DFT results

formula  symmetry  case  functional  remark  result  measured
tetragonal silicon diselenide (SiSe<sub>2</sub>)  I-42d, #122  -  GLLB-SC  -  theoretical band gap 4.17 eV  SiSe2 (phase not stated): band gap = 2.4 eV
cubic Fr<sub>2</sub>ScInI<sub>6</sub>  Fm-3m, #225  -  HSE06  without LO-TO splitting  ω<sub>max</sub>(Γ) 197 1/cm  -
orthorhombic SrCu<sub>2</sub>O<sub>4</sub>  Pmna, #53  -  r2SCAN  -  enthalpy of formation -1.43 eV atom⁻¹  -
tetragonal MgLa<sub>2</sub>Y  I-4m2, #119  -  PBEsol  -  ρλ figure of merit for basal-plane transport 13.65 10⁻¹⁶ Ω m²; (ρλ)_c 15.30 10⁻¹⁶ Ω m²; Poisson's ratio (Hill) 0.271; longitudinal sound speed in the polycrystalline material 3.342 km s⁻¹; transverse sound velocity v<sub>t</sub> of the polycrystalline aggregate 1.873 km s⁻¹; Debye temperature derived from elastic moduli 198.6 K  -
half-Heusler HfRhBi  -  -  HLE16  doubtful: the gap is so narrow that the bands may be inverted  electron effective mass m* 0.10 m_e  -
cubic double perovskite strontium aluminum tantalate  -  -  r2SCANh  -  theoretical smallest direct gap 5.032 eV  -
rhombohedral In<sub>2</sub>Te  R-3m, #166  at 8 GPa  r2SCAN  -  volume change -16.43 %  -
half-Heusler TiIrAs  -  -  PBEsol  doubtful  static dielectric constant κ 26.0  -
ScRhCuAu  Pmmm  -  rev-vdW-DF2  doubtful: it includes the strain energy of another functional's geometry  enthalpy of formation -0.65 eV atom⁻¹  -
cubic HfZrNi<sub>4</sub>  F-43m, #216  -  MACE-MPA-0 (machine-learned potential)  -  average volume per atom 13.9 Å3/atom  -
rhombohedral AlSiS  R-3m, #166  -0.75% biaxial strain in the (0001) plane  rev-vdW-DF2  -  strain-induced change in total energy 1.130 meV per atom; half-trace of the in-plane stress tensor (compression negative) -1.126 GPa  -
tetragonal NbCuRhAl  P4mm, #99  -  OFR2  -  DOS within ~0.2 eV of E<sub>F</sub> 0.624 states/eV per atom; mean Fermi velocity ⟨v<sub>F</sub>⟩ 3.961 10⁵ m/s  -
BaNiGa2  R-3m  -  PET-OMat-S (machine-learned potential)  -  average volume per atom 23.2 Å3/atom  -
Ti3RuRh2  P4/mmm  -  WC  -  DOS within ~0.2 eV of E<sub>F</sub> 1.014 states/eV per atom  -
monoclinic Cs<sub>2</sub>SrPb<sub>2</sub>Se<sub>4</sub>  C2/m, #12  -1.5% biaxial strain in the (001) plane  DD-RSH-CAM  -  theoretical band gap 2.06 eV  -
tetragonal Ag<sub>2</sub>TeI<sub>4</sub>  I4/m, #87  -0.8% biaxial strain in the (100) plane  PBEsol  -  strain-induced change in total energy 0.410 meV per atom; half-trace of the in-plane stress tensor (compression negative) -0.238 GPa  -
trigonal PbBe<sub>7</sub>S<sub>5</sub>Se<sub>3</sub>  P3m1, #156  -  PBEsol  doubtful: differences from other cells or methods may come from unequal k-meshes, smearings or other settings; without LO-TO splitting  ω<sub>max</sub>(Γ) 609 1/cm  -
tetragonal InAlSb<sub>2</sub>  P-4m2, #115  -  PBEsol+D3(BJ)-ATM+SOC  -  theoretical band gap 0.42 eV  -
post-perovskite magnesium metagermanate  Cmcm, #63  -  MACE-MPA-0+D3(BJ) (machine-learned potential)  -  enthalpy of formation -2.26 eV atom⁻¹  MgGeO3 (phase not stated): formation enthalpy = -1208.3 kJ/mol (298 K)
Cu2ZnSnSe3Te  Cm  -  HSE06  -  average volume per atom 24.8 Å3/atom  -
BaMgZrSe4  P4/nbm  +1.6% biaxial strain in the (001) plane  r2SCAN  -  min. optical phonon freq. at Γ (imag. as negative) 36.09 1/cm; ε<sub>∞</sub> (isotropic average) 4.544; n<sub>∞</sub> (orientational average) 2.132; n<sub>e</sub> − n<sub>o</sub> -0.036  -
orthorhombic HfPt  Pmma, #51  -  HISS  -  theoretical band gap 0.00 eV  -
rhombohedral La<sub>2</sub>SeF<sub>2</sub>Cl<sub>2</sub>  R-3m, #166  -2.4% uniaxial strain along [1-100]  r2SCAN+D3(BJ)  -  strain-induced change in total energy 4.349 meV per atom; longitudinal stress in uniaxial tension (+) or compression (−) -2.598 GPa  -
orthorhombic GaAl<sub>4</sub>N<sub>5</sub>  Imm2, #44  -  PBEsol  -  longitudinal sound speed in the polycrystalline material 9.555 km s⁻¹; transverse sound velocity v<sub>t</sub> of the polycrystalline aggregate 5.475 km s⁻¹; Debye temperature derived from elastic moduli 822.9 K  -